{"formula": "tetragonal PtRuHfSi2", "sg": "I-4m2, no. 119", "xc": "DFT-PBEsol", "formation energy [eV/atom]": -0.83}
{"formula": "monoclinic Ni3Ca2O8", "sg": "C2/m, no. 12", "xc": "hybrid DFT (HSE06)", "formation energy [eV/atom]": -1.51}
{"formula": "tetragonal Ag2MgSiTe4", "sg": "I-42m, no. 121", "xc": "r2SCAN+D4", "remark": "doubtful: it includes the strain energy of another functional's geometry", "formation energy [eV/atom]": -0.31}
{"formula": "monoclinic Al2Ga4As3P3", "sg": "C2, no. 5", "xc": "DFT-PBEsol", "formation energy [eV/atom]": -0.41}